## amorphous Al2O3 with 7.2 OH/nm², dicarbonyl(methylcyclopentadienyl)(nitrosyl)molybdenum adsorbed on a full inhibitor layer of bis(dimethylamino)dimethylsilane (bound by SiMe2(NMe2)2 + H* → SiC4H12N* + C2H7N; 1.8 per nm²), in-plane cell area 1.11 nm²
r2SCAN+rVV10 results
remark: one patch of a glass that a learned potential made; the slab has a lower form
shortest oxygen–hydrogen distance, from the molecule to the surface: 2.09 angstrom
Mo height of the precursor above the pristine layer's top heavy atom: 1.5 angstrom
total Bader charge of the adsorbed molecule: -0.02 e

## β-Si3N4(0001) with 6.0 × 10¹⁴ cm⁻² OH and 6.0 × 10¹⁴ cm⁻² NH, tricarbonyl(2,3-dimethylbutadiene)ruthenium adsorbed, in-plane cell area 1.50 nm²
r2SCAN+rVV10 results
remark: the slab has a lower form
shortest oxygen–hydrogen distance, from the molecule to the surface: 2.27 angstrom
total Bader charge of the adsorbed molecule: 0.00 e

## native copper oxide modeled as Cu2O(100) with 5.6 bridging OH nm⁻², tricarbonyl(trimethylenemethane)ruthenium adsorbed on a full inhibitor layer of bis(dimethylamino)dimethylsilane (bound by SiMe2(NMe2)2 + H* → SiC4H12N* + C2H7N; 1.4 per nm²), less one molecule per cell,, in-plane cell area 1.43 nm²
r2SCAN+rVV10 results
shortest oxygen–hydrogen distance, from the molecule to the surface: 2.20 angstrom
Ru height of the precursor above the pristine layer's top heavy atom: 0.4 angstrom
total Bader charge of the adsorbed molecule: -0.03 e

## amorphous SiO2 with 4.1 OH per nm², butylphosphonic acid adsorbed, 1.45 nm² cell
r2SCAN+rVV10 results
remark: one patch of a glass that a learned potential made; the slab has a lower form
shortest oxygen–hydrogen distance, from the molecule to the surface: 1.61 angstrom
shortest hydrogen–oxygen distance, from the molecule to the surface: 1.77 angstrom
total Bader charge of the adsorbed molecule: 0.02 e

## amorphous Ta2O5 with 4.7 OH/nm², H2O adsorbed on a full inhibitor layer of trimethoxy(propyl)silane (bound by Si(nPr)(OMe)3 + H* → SiC5H13O2* + CH4O; 1.6 per nm²), in-plane cell area 1.27 nm²
r2SCAN+rVV10 results
remark: one patch of a glass that a learned potential made; the slab has a lower form
shortest oxygen–hydrogen distance, from the molecule to the surface: 1.76 angstrom
shortest hydrogen–oxygen distance, from the molecule to the surface: 1.92 angstrom
total Bader charge of the adsorbed molecule: 0.01 e

## amorphous MoO3 with an OH density of 4.1 nm⁻², as a model of native Mo oxide, acetic acid adsorbed, in-plane cell area 1.46 nm²
r2SCAN+rVV10 results
remark: one patch of a glass that a learned potential made
shortest oxygen–hydrogen distance, from the molecule to the surface: 1.61 angstrom
shortest hydrogen–oxygen distance, from the molecule to the surface: 1.65 angstrom
total Bader charge of the adsorbed molecule: 0.04 e

## 4H-SiC(0001), with one OH on each top Si atom, RuO4 adsorbed, 0.98 nm² cell
r2SCAN+rVV10 results
remark: an electron probably moves on adsorption; on the hexagonally stacked one of this polytype's two terraces
shortest oxygen–hydrogen distance, from the molecule to the surface: 2.11 angstrom
total Bader charge of the adsorbed molecule: -0.02 e